Calculations on Nb-site Au impurity at the screw dislocation (b = 1/2⟨111⟩) in niobium metal (Nb) [Im3̄m, no. 229] (Burgers vector 1/2⟨111⟩, line along ⟨111⟩, one defect per 8.5 Å of line) with GGA-PBEsol (remark: the same calculation in r2SCAN missed its lab check in other metals; only the best place tried, as it's hardly bound or is repelled) yield a dislocation binding energy E_b (E_b > 0 means attraction) of -0.12 eV.

With r²SCAN, we obtain for Ni_i at the 90° Ga-core Shockley partial in gallium(III) phosphide (GaP) [F4̄3m, no. 216] (Burgers vector 1/6⟨112⟩, line along ⟨110⟩, glide plane (111), core structure: glide set, with the double-period reconstruction, one defect per 15.4 Å of line) (remark: this method missed its lab check in Si; includes the potential of a charged line, which depends on the cell) an E_b to the dislocation (E_b > 0 attractive), E_F − E_VBM = 0.45 eV of 1.38 eV and an E_b to the dislocation (E_b > 0 attractive), E_F − E_VBM = 1.27 eV of 0.58 eV.